Sc2YAlSi4O14 in C2
functional: SevenNet-l3i5+D3(BJ) (machine-learned potential)
remark: doubtful: the cell and its end members may not have kept one structure
energy relative to the composition-weighted average of ScYSi2O7 and ScAlSi2O7 in their C2 forms: 25.78 meV atom⁻¹